Compound & Space group & Method & Static dielectric constant \\
\hline
AuKO$_2$ & Pmmm, #47 & DFT-r2SCAN & 7.9 \\
NaAl(CO$_3$)(OH)$_2$ & Imma, #74 & DFT-r2SCAN & 5.5 \\
LaAsO$_3$ & P2$_1$/m, #11 & DFT-r2SCAN & 22.7 \\
Ga$_2$Mg$_2$SeS$_4$ & P-3m1, #164 & r²SCAN and r²SCAN+rVV10 & 9.7 \\